DFT results

## 2H-MoTe2 (P63/mmc) with Ta on 2% of the Mo sites (2.6×10²⁰ cm⁻³), bulk layered crystal, periodic array of neutral dopants, at the undoped r2SCAN+rVV10 lattice, no spin-orbit coupling
LAK on r²SCAN+rVV10 geometries results
remark: the same calculation in HSE06 missed its lab check; the sampled k-points may miss some valleys
optical effective mass (undoped host with as many holes in jellium): 1.14 m_e
unscreened plasma energy (undoped host with as many holes in jellium): 0.561 eV

## InAlP<sub>2</sub>, P-4m2 phase, with 3.12% of P replaced by Se (6.8 × 10^20 cm^-3), ordered alloy, periodic array of neutral dopants, at the undoped r2SCAN lattice, no spin-orbit coupling
r²SCAN results
remark: the same calculation in HSE06 missed its lab check; the sampled k-points may miss some valleys
optical effective mass (undoped host with as many electrons in jellium): 0.427 m_e
unscreened plasma energy (undoped host with as many electrons in jellium): 1.48 eV

## cubic SrTiO3 (Pm-3m) with Sb on 6.25% of the Ti sites (1.0×10²¹ cm⁻³), periodic array of neutral dopants, at the undoped r2SCAN lattice, no spin-orbit coupling
LAK on r²SCAN geometries results
remark: the same calculation in HSE06 missed its lab check; forms that distort the whole host were lower
optical effective mass (undoped host with as many electrons in rigid bands): 0.769 m_e
unscreened plasma energy (undoped host with as many electrons in rigid bands): 1.37 eV

## InAlP<sub>2</sub> (P-4m2) containing 1.4×10²¹ Be atoms/cm³ in place of 12.5% of the In atoms, ordered alloy, periodic array of neutral dopants, at the undoped r2SCAN lattice, no spin-orbit coupling
TASK on r²SCAN geometries results
remark: the same calculation in HSE06 missed its lab check
optical effective mass (undoped host with as many holes in rigid bands): 0.676 m_e
unscreened plasma energy (undoped host with as many holes in rigid bands): 1.67 eV